DFT results

formula & space group & case & theory & result \\
\hline
NdOI & P4/nmm & at 8 GPa & PBE+D3(BJ) & net spin moment 1.00 μB/atom \\
Ni$_2$ZnO$_4$ & Imma & - & DFT-PBEsol & electronic DOS in a window of about ±0.4 eV centered on the Fermi energy 0.565 states/eV per atom; spin polarisation of the electronic states near the Fermi level 16.42 %; maximum local spin moment 0.979 Bohr magnetons \\